r2SCAN+rVV10 shifted to the HSE06 gap gives hexagonal CsVAt₃ (space group #194) a lowest photon energy with direct absorption coefficient α_dir ≥ 1 μm⁻¹ of 3.61 eV, a computed E_onset − Eg of 0.16 eV, a lowest photon energy with direct absorption coefficient α_dir ≥ 10 μm⁻¹ of 4.58 eV, an α_direct at λ = 589 nm of 0.00 per μm and a maximum theoretical PV efficiency for a 0.5-micrometer-thick absorber (direct absorption only) of 0.9 %.
r2SCAN shifted to the HSE06 gap gives monoclinic thulium pyrosilicate (space group #12) (remark: 4f levels left out) a lowest photon energy with direct absorption coefficient α_dir ≥ 1 μm⁻¹ of 7.38 eV, a computed E_onset − Eg of 0.74 eV, a lowest photon energy with direct absorption coefficient α_dir ≥ 10 μm⁻¹ of 8.03 eV, an α_direct at λ = 589 nm of 0.00 per μm and a maximum theoretical PV efficiency for a 0.5-micrometer-thick absorber (direct absorption only) of 0.0 %.